formula  symmetry  case  theory  remark  result
a-Al2O3 with Ru(0001) top and bottom electrodes  -  mean line of the regular Al atoms 3 to 5.5 Å from the metal in the amorphous Al2O3 in a stack  LAK ΔSCF on r²SCAN geometries  one small model of the interface; the stack has a lower, rebuilt form; the oxide's binding energies are probably too high  core-level Al 2p binding energy (from the Fermi level, calibrated to one measured line) 74.86 eV
the reaction cyclo[C(CC)CCCHCHCH]* → CCHCHCHC(C)CC* on Mo(321)  -  -  harmonic transition-state theory on optB88-vdW//rev-vdW-DF2  the same calculation in rev-vdW-DF2 missed its lab check on barriers  log10 of the forward rate constant in s⁻¹ (200 °C) 4.0; log10 of the forward rate constant in s⁻¹ (300 °C) 5.7; log10 of the forward rate constant in s⁻¹ (400 °C) 6.9; log10 of the backward rate constant in s⁻¹ (300 °C) 6.7
gas-phase dissociation Ni(CO)2(py) → Ni(CO)2 + pyridine  -  py: pyridine  B2GP-PLYP-D3(BJ)//ωB97X-D3(BJ)  not checked against measurements  bond dissociation energy at 0 K 1.45 eV
gas-phase reaction PbI3 → PbI2 + I  -  -  ωB97M-V//PBE0-D3(BJ)  -  bond dissociation enthalpy at 298 K 46.3 kJ/mol; Gibbs energy of reaction at 298 K and 1 bar 10 kJ/mol; Gibbs energy of reaction at 500 K and 1 bar -16 kJ/mol; Gibbs energy of reaction at 700 K and 1 bar -43 kJ/mol
bare (0001) face of cobalt  -  reaction MoCp2H2 → MoH(C5H5)2* + H* (MoCp2H2 = bis(cyclopentadienyl)dihydridomolybdenum), surface cell area 0.84 nm²  RPBE//r²SCAN+rVV10  r2SCAN+rVV10 missed its lab check on barriers  transition-state energy (relative to the separated reactants) 0.65 eV
2H-WS2  P63/mmc  N on S's site next to a vacancy of S, 2H polytype, at the measured lattice, charge -1, atom: S with 3 W at 2.37 to 2.39 Å, 3.2 Å from the defect  HSE06 ΔSCF on r²SCAN geometries  such values missed their lab check, which had only other elements  core-level S 2p binding-energy shift (relative to the perfect crystal) -0.57 eV
gaseous SbOF3⁺  -  doublet, cation of: trifluorooxoantimony  ωB97X-D3(BJ)  -  Hirshfeld charge on the Sb atom 1.24 e; Hirshfeld charge on the O atom 0.02 e; Hirshfeld charge on each F atom -0.09 e; Hirshfeld spin population on the Sb atom 0.05; Hirshfeld spin population on the O atom 0.96; Hirshfeld spin population on each F atom -0.01
AlN (wurtzite), Mg content 8.33% and Ti content 8.33% of cation sites  -  film orientation (0001), +2% biaxial strain, Al40Mg4Ti4N48 simulation cell, one quasi-random structure  r²SCAN+rVV10  this method missed its lab check  electromechanical coupling kt² 17.7 %